DFT results

We ran ωB97M-V without VV10//ωB97X-D3(BJ) on gaseous TiOF2 (name: difluorooxotitanium) (remark: not checked against measurements) and found that its mean static electronic polarisability is 4.68 Å3.
We ran ωB97M-V without VV10//ωB97X-D3(BJ) on gaseous Ga(vinyl) (name: vinylgallium) (remark: not checked against measurements) and found that its mean static electronic polarisability is 9.38 Å3.
We ran ωB97M-V without VV10//ωB97X-D3(BJ) on gaseous P(SH)2 (name: bis(sulfanyl)phosphorus) (remark: not checked against measurements) and found that its mean static electronic polarisability is 10.8 Å3.
We ran ωB97M-V without VV10//ωB97X-D3(BJ) on gaseous VCl4 (name: vanadium tetrachloride) (remark: not checked against measurements) and found that its mean static electronic polarisability is 14.3 Å3.
We ran ωB97M-V without VV10//ωB97X-D3(BJ) on gaseous WF5(NCO) (name: pentafluoro(isocyanato)tungsten) (remark: not checked against measurements) and found that its mean static electronic polarisability is 10.9 Å3.
When gaseous WOCl4 (name: tetrachlorooxotungsten) is calculated with ωB97M-V without VV10//ωB97X-D3(BJ) (remark: not checked against measurements), the mean static electronic polarisability is 15.6 Å3.
We ran ωB97M-V without VV10//ωB97X-D3(BJ) on gaseous MnMe2 (name: dimethylmanganese) (remark: not checked against measurements) and found that its mean static electronic polarisability is 8.85 Å3.
We ran ωB97M-V without VV10//ωB97X-D3(BJ) on gaseous Mo(NtBu)Me (name: (tert-butylimido)(methyl)molybdenum) (remark: not checked against measurements) and found that its mean static electronic polarisability is 19.0 Å3.